Computed values

We ran PBE on a neutral lanthanum vacancy in KLaTi2O6 in P4/mmm (supercell size: 40 atoms) (remark: doubtful: the moment doesn't fit the electron count, so bands are partly filled on this k-mesh) and found that its net spin magnetisation per cell is 1.37 Bohr magnetons and its maximum atom-resolved spin moment is 0.087 Bohr magnetons.
When aluminum on the cadmium site (site 2 of 2) in Cd2MgZnTe4 in I-4 (1 out of 8) is calculated with HSE06 (remark: doubtful), the net spin magnetisation per cell is 1 Bohr magnetons.
When arsenic on the sulfur site in a sheet of copper tungsten sulfide (25% As doping) is calculated with MS2, the net spin magnetisation per cell is 1 Bohr magnetons and the maximum atom-resolved spin moment is 0.162 Bohr magnetons.
When tin on the indium site in indium trifluoride in R-3c (1 out of 8) is calculated with PBE (remark: doubtful), the net spin magnetisation per cell is 0.407 Bohr magnetons and the maximum atom-resolved spin moment is 0.140 Bohr magnetons.
We ran PBE on a neutral iodine vacancy (site 2 of 2) in thallium lead triiodide in Cmcm (supercell size: 30 atoms) (remark: doubtful: the moment doesn't fit the electron count, so bands are partly filled on this k-mesh) and found that its net spin magnetisation per cell is 0.500 Bohr magnetons and its maximum atom-resolved spin moment is 0.054 Bohr magnetons.
When a neutral gallium vacancy in zinc-blende gallium monophosphide (supercell size: 32 atoms) is calculated with PBEsol (remark: doubtful: the moment doesn't fit the electron count, so bands are partly filled on this k-mesh), the net spin magnetisation per cell is 1.889 Bohr magnetons and the maximum atom-resolved spin moment is 0.163 Bohr magnetons.
We ran PBEsol on hafnium on the vanadium site (5-fold site) in sodium trivanadate in P2_1/m (8.33% Hf doping) and found that its net spin magnetisation per cell is 1 Bohr magnetons and its maximum atom-resolved spin moment is 0.380 Bohr magnetons.
When Sn substituting for As (6-fold site) in As2S3 in C2/m (1 in 12) is calculated with rev-vdW-DF2 (remark: doubtful: the moment doesn't fit the electron count, so bands are partly filled on this k-mesh), the net spin magnetisation per cell is 0.666 Bohr magnetons and the maximum atom-resolved spin moment is 0.130 Bohr magnetons.
When a neutral Al vacancy in Al2PAs in P-4m2 (32-atom cell) is calculated with LDA (remark: doubtful: the moment doesn't fit the electron count, so bands are partly filled on this k-mesh), the net spin magnetisation per cell is 1.667 Bohr magnetons and the maximum atom-resolved spin moment is 0.348 Bohr magnetons.
We ran PBE+D3 on bismuth on the zinc site (next to 3 S and 1 Se) in ordered ZnS0.5Se0.5 in R3m (1 out of 14) and found that its net spin magnetisation per cell is 1 Bohr magnetons and its maximum atom-resolved spin moment is 0.234 Bohr magnetons.
When a neutral F interstitial in CrF3 in R-3c (32-atom cell) is calculated with PBEsol, the net spin magnetisation per cell is 23 Bohr magnetons and the maximum atom-resolved spin moment is 2.822 Bohr magnetons.
When a neutral bismuth vacancy in Sr4Au4AsPBi2 in Imm2 (supercell size: 24 atoms) is calculated with PBEsol (remark: doubtful: the moment doesn't fit the electron count, so bands are partly filled on this k-mesh), the net spin magnetisation per cell is 0.764 Bohr magnetons and the maximum atom-resolved spin moment is 0.075 Bohr magnetons.